Calculated properties

Au2 C2 Ti3 (0001) (P6₃mc) was studied in r²SCAN, where its surface energy equals 0.81 J/m^2.
Ba2V2O7 (P-1) was studied in HSE, where its electronic contribution to the dielectric constant equals 3.21, its frequency of the softest optical mode at the Brillouin-zone center equals 35 cm^-1 and its highest zone-centre vibrational frequency including the LO shift equals 981 cm^-1.
The neutral Nb vacancy (V(Nb)) in Nb4 O5 (P4₂/nmc) was studied in r²SCAN, where its change in total supercell magnetisation on introducing a vacancy equals 1 Bohr magnetons.
A neutral Ni vacancy in Ca4Ni11FeO16 (P-1) was studied in r2SCAN+U, where its change in total supercell magnetisation on introducing a vacancy equals 0.00 Bohr magnetons.
Ca7 F48 Nb8 Sn1 (Cm) was studied in r2SCANh, where its atomic volume equals 18.6 Å^3/atom.
Hf2 La1 N3 (P-3m1) was studied in r²SCAN, where its bulk modulus B_0 equals 203 GPa.
Be1 S2 Zn1 (Pmc2₁) was studied in HSE, where its calculated smallest direct gap equals 4.46 eV, its ρ equals 3.39 g/cc and its formation energy with respect to competing phases equals 31 meV/atom.
ordered Sn₀.₁₂₅Ge₀.₇₅Si₀.₁₂₅ (I-4) was studied in r2SCAN+rVV10, where its E_form equals 0.03 eV/atom.
Cu4 K3 Na1 Se4 (P4mm) was studied in optB86b-vdW, where its ρ equals 4.50 g/cc and its formation energy with respect to competing phases equals 93 meV/atom.
Within r²SCAN, In12 Ir1 La4 (Im-3m) is found to have a net spin moment of 0.00 Bohr magnetons per atom.
As2 Mg2 Se2 Sr3 (R-3m) (start: r²SCAN) was studied in GW (G0W0 from r2SCAN), where its calculated VBM–CBM gap equals 2.76 eV.
silicon carbide (P4₂/mnm) was studied in a calculation of effective masses (r2SCAN on HSE06's structure, without spin-orbit coupling), where its separation ΔE between the top valence band and the next lower band at the hole band edge equals 0.35 eV.
Within r²SCAN, N1 Si1 Zr1 (P4/nmm) is found to have a net spin moment of 0.00 Bohr magnetons per atom.
chalcopyrite zinc silicon nitride (110) was studied in r²SCAN, where its surface energy equals 2.32 J/m^2.
Within r2SCAN+rVV10, Lu2 Ni1 Sb2 (I-42d) is found to have a bulk modulus B_0 of 88 GPa.
Ge2 S3 Sc5 (C2/m) was studied in r²SCAN, where its bulk modulus B_0 equals 92 GPa.